Computed values

- HfN in Fm-3m, in tension along [111], other stresses relaxed: r2SCAN meta-GGA (remark: past the first instability in r2SCAN) deformation energy ΔE at 50% strain in tension 2210.3 meV atom⁻¹
- pristine ruthenium (0001) surface, one impact of a neutral 25 eV O atom, arriving at 90° to the surface plane, directed at a point 0.1 Å from the highest ruthenium atom, line of approach 0.10 Å from top Ru and 1.48 Å from Ru 2.0 Å down from the top, target at 0 K, depths beneath the host's outermost atom, negative toward the vacuum: r2SCAN molecular dynamics (remark: the pseudopotentials make the closest collision's repulsion too high; one trajectory, not a mean) ΔE_pot(t = 22.3 fs) 0.48 eV, ΔE_pot(t = 67.6 fs) 7.43 eV, ΔE_pot(t = 109.6 fs) 7.29 eV
- prereaction complex for the ligand exchange MoBr4(g) + SiH2I2(g) → MoBr3I(g) + SiH2BrI(g), multiplicity = 3: ωB97M-V//ωB97X-D3(BJ) (remark: not checked against measurements) H_rel (298 K, separated reactants as zero) -15.9 kJ mol⁻¹
- In-Zn-O in the amorphous phase (In:Zn at. ratio 5:1), O atom (bonded to 4 In; 3.96 Å from the defect) at interstitial H (charge -1; as a hydroxyl; nearest metals Zn at 2.4 Å, In at 2.6 Å, In at 2.9 Å, In at 3.0 Å and In at 3.0 Å): HSE06 on r2SCAN geometries (remark: such values missed their lab check; a learned potential made the glass; the structure isn't a minimum in HSE06; it may ionize in a larger cell; metals trap two of the electrons, and in HSE06 such forms are almost never as stable as charge +1; includes a lasting rearrangement of the glass) ¹⁷O quadrupolar coupling constant C_Q 1.42 MHz
- rutile magnesium difluoride in P42/mnm, No. 136, Ru(i): HSE06 hybrid DFT (remark: a lower state may be missing; less sure for a partly filled d or f shell; the carriers may be the host's own; a charge may not be stable; the host's gap may be too narrow; this method missed its lab check) trap level Et − Ev (4+/3+) 0.77 eV, trap depth Ec − Et (4+/3+) 8.70 eV
- SiH4 on Si-terminated MnP-type RhSi(011) (cell axes b < a < c) pre-covered with 8.8 Cl/nm², slab cell with a surface area of 1.58 nm²: RPBE//rev-vdW-DF2 (remark: the same calculation in rev-vdW-DF2 missed its lab check on clean surfaces) binding energy to the surface (negative if bound) 0.23 eV
- non-crystalline AlOF, ligand transfer F* + HI → I* + HF, which hands I to a top Al atom (originally bonded to 4 F and 2 O), 1.39 nm² slab cell: r2SCAN+rVV10 (remark: one site of one small amorphous model; the starting site has a lower form) ZPE(TS) − ZPE(adsorbed state) 0.03 eV, zero-point vibrational energy correction to the TS energy, with separated reactants as the zero of energy 0.07 eV, ZPVE correction to the adsorption energy before reaction 0.05 eV, difference in zero-point vibrational energy between the separated products and the separated reactants 0.05 eV
- pristine tantalum (110) substrate, Cl atom (bonded to 3 Ta of the surface; one of 2 alike) of reacted SiHCl3 (split into ClSi (on Ta), H (on Ta) and 2 × Cl (on Ta)), at a coverage of 0.81/nm²: r2SCAN ΔSCF on r2SCAN+rVV10 geometries (remark: not checked against measurements; other products may be lower) Cl 2p3/2 binding energy shift relative to Cl bonded to Si in gas-phase SiHCl3 (work function of the adsorbate-free surface added) -2.08 eV, Cl 2p3/2 BE shift, initial-state part (adsorbate-free surface WF added, reference: Cl bonded to Si in gas-phase SiHCl3) 1.13 eV, Cl 2p3/2 BE shift due to final-state effects, referenced to Cl bound to Si in SiHCl3 vapor (WF of the adsorbate-free surface added to the BE) -3.21 eV